First-principles data

Within PBE, cubic CsVN₂ (space group Fd3̄m) is found to have a mass per unit volume of 4.79 g/cm3, an E_hull (compound itself excluded from the hull) of -133 meV atom⁻¹ and an atomisation energy per atom of 4.92 eV atom⁻¹. rhombohedral Cs₂Au₃S₂F (space group R3̄m) was studied in PBE, where its mass per unit volume equals 5.93 g/cm3, its E_hull (compound itself excluded from the hull) equals 130 meV atom⁻¹ and its atomisation energy per atom equals 3.15 eV atom⁻¹. Within r²SCAN+rVV10, cubic Tl₂CuFeF₆ (space group Fm3̄m) is found to have a mass per unit volume of 7.50 g/cm3, an E_hull (compound itself excluded from the hull) of 42 meV atom⁻¹ and an atomisation energy per atom of 4.01 eV atom⁻¹. ZrTiS6 (space group Pm) was studied in r²SCAN+rVV10, where its mass per unit volume equals 3.48 g/cm3, its E_hull (compound itself excluded from the hull) equals 17 meV atom⁻¹ and its atomisation energy per atom equals 4.95 eV atom⁻¹.